At the LDA level, rhombohedral AsSbSTe2 (R3m) shows a calculated smallest valence-to-conduction band gap at the same k-point of 0.288 eV.

According to LDA, willemite-II Si3N4 (I-43d) (at 4 GPa) has a calculated smallest valence-to-conduction band gap at the same k-point of 4.188 eV. Experiment gives Si3N4 (c (cubic), Fd-3m) at ambient pressure a band gap of 4.8 eV.

According to HSE06@PBE, Pb4SSe3 (Pm) (at 6 GPa) has a calculated smallest valence-to-conduction band gap at the same k-point of 0.935 eV.

According to HSE06@PBE, monoclinic LaBi3O8 (Cm) (under biaxial strain of +4.5% in the (100) plane, other dimensions fixed) has a calculated smallest valence-to-conduction band gap at the same k-point of 1.987 eV.

According to HSE06, monoclinic Mg2Cd2SeTe3 (C2) has a calculated smallest valence-to-conduction band gap at the same k-point of 2.300 eV.

At the HSE06 level, rhombohedral MgGeTi2O6 (R3) (biaxially strained by +3% in the (11-20) plane) shows a calculated smallest valence-to-conduction band gap at the same k-point of 3.076 eV.

At the HSE06@PBE level, monoclinic SnPtSSe3 (Pm) shows a calculated smallest valence-to-conduction band gap at the same k-point of 0.931 eV.

According to GW (G0W0 from LDA), tausonite (SrTiO3) (under biaxial strain of +4.5% in the (001) plane, other dimensions fixed) has a calculated smallest valence-to-conduction band gap at the same k-point of 3.440 eV. Experiment gives unstrained SrTiO3 (cubic perovskite, Pm-3m) a smallest direct gap of 3.75 eV (Γ-Γ).

At the PBEsol0 level, orthorhombic HfZr2TiO8 (C222) shows a calculated smallest valence-to-conduction band gap at the same k-point of 5.314 eV.

According to MS2, hexagonal SiGe (P-6m2) (biaxially strained by -0.5% in the (10-10) plane) has a calculated smallest valence-to-conduction band gap at the same k-point of 0.980 eV.

At the HSE06 level, LaLuSc2O6 (P-3m1) (+0.5% biaxial strain in the (0001) plane) shows a calculated smallest valence-to-conduction band gap at the same k-point of 4.836 eV.

According to LDA, orthorhombic SnSi11 (Pmm2) (in the unit cell of GeSi11) (remark: doubtful: the gap is so narrow that the bands may be crossed or inverted) has a calculated smallest valence-to-conduction band gap at the same k-point of 0.235 eV.

At the rev-vdW-DF2 level, rhombohedral SnGeBi2Te5 (R3m) (remark: doubtful: the gap is so narrow that the bands may be crossed or inverted) shows a calculated smallest valence-to-conduction band gap at the same k-point of 0.134 eV.

According to PBE, Sn2GeSiO8 (Cmm2) has a calculated smallest valence-to-conduction band gap at the same k-point of 1.148 eV.

According to LDA, tetragonal Ge5SiN8 (I-4) has a calculated smallest valence-to-conduction band gap at the same k-point of 2.200 eV.

At the GFN1-xTB (tight binding) level, orthorhombic GeSi7 (Amm2) (biaxially strained by -1% in the (100) plane) shows a calculated smallest valence-to-conduction band gap at the same k-point of 0.310 eV.